Simulation summary

At the LDA level, SnPtTi [P6_3/mmc] (in the TiPtAl lattice) shows an electronic density of states near the Fermi level (within about 0.2 eV) of 0.670 states/eV per atom.
At the r2SCAN-L level, Pd3TeSe5 [R3] (on the lattice of Pt3TeSe5) shows an electronic density of states near the Fermi level (within about 0.2 eV) of 0.396 states/eV per atom.
At the vdW-DF-C09 level, Au2CuAg2 [I4mm] (in the Ag2CuIn2 lattice) shows an electronic density of states near the Fermi level (within about 0.2 eV) of 0.323 states/eV per atom.
At the r2SCAN level, BiInAu3 [P3m1] ((0001) in-plane biaxial strain of +3%, no out-of-plane cell relaxation) shows an electronic density of states near the Fermi level (within about 0.2 eV) of 0.333 states/eV per atom and a mean in-plane stress σ∥ (positive = tensile) of 4.401 GPa.
According to PBEsol, MgIrRuNiC [Pmmm] has an electronic density of states near the Fermi level (within about 0.2 eV) of 0.843 states/eV per atom, a Voigt–Reuss–Hill shear modulus of 111.1 GPa, a VRH Young's modulus of 287.5 GPa, a Poisson's ratio νH in the Hill approximation of 0.294, a longitudinal wave velocity of the polycrystalline aggregate of 6.024 km s⁻¹ and a vt (polycrystal) of 3.254 km s⁻¹.
According to WC, OsCs3O4 [I4/mmm] has an electronic density of states near the Fermi level (within about 0.2 eV) of 0.663 states/eV per atom, a spin polarisation of the electronic states near the Fermi level of 99.27 % and a maximum local spin moment of 0.355 μB.
At the PBEsol level, Au5Zn3 [P4/mmm] (+0.5% biaxial strain in the (001) plane) shows an electronic density of states near the Fermi level (within about 0.2 eV) of 0.233 states/eV per atom, an E_strain of 0.209 meV/atom and a mean in-plane stress σ∥ (positive = tensile) of 0.494 GPa.
At the r2SCAN+D3(BJ) level, CdSiN2 [P-6m2] (in the ZnSiN2 lattice) shows an electronic density of states near the Fermi level (within about 0.2 eV) of 0.337 states/eV per atom and a mean Fermi velocity ⟨vF⟩ of 5.809 10⁵ m/s.
According to PBEsol, In2Se [C2/m] (under 4 GPa pressure) has an electronic density of states near the Fermi level (within about 0.2 eV) of 0.178 states/eV per atom and an enthalpy relative to the Pnnm phase of -76.31 meV/atom.
At the WC level, Ta3Ru2CN4 [P3m1] shows an electronic density of states near the Fermi level (within about 0.2 eV) of 0.689 states/eV per atom.
At the HSEsol level, Zr3AlSe [Cmcm] shows an electronic density of states near the Fermi level (within about 0.2 eV) of 0.430 states/eV per atom.
At the r2SCAN-L level, In2Te [Cm] (remark: doubtful) shows an electronic density of states near the Fermi level (within about 0.2 eV) of 0.212 states/eV per atom.